Calculated properties

low-density non-crystalline InGaZnO4 (mass density 5.53 g/cm³), O atom (bonded to 1 In, 1 Ga and 1 Zn at 1.87 to 2.05 Å), pristine, quenched model 1 by DFT (r2SCAN) (remark: such values missed their lab check; a learned potential made the glass) → ¹⁷O quadrupolar coupling constant C_Q -2.28 MHz, EFG asymmetry parameter η 0.87
α-cristobalite SiO2(101) with 2.4 OSiMe3 and 2.4 OH per nm², etch step (*O)Si(CH3)3 + H2O(g) → *OH + Si(CH3)3(OH)(g) (H2O breaking the last Si-O back bond), 1.63 nm² cell by RPBE//r²SCAN+rVV10 (remark: not checked against measurements) → adsorption energy before reaction (negative if bound) -0.36 eV, energy of reaction between the separated reactants and the separated products -1.03 eV, reaction energy to the adsorbed products, referenced to the separated reactants, excluding desorption -1.01 eV, desorption energy of the volatile product -0.01 eV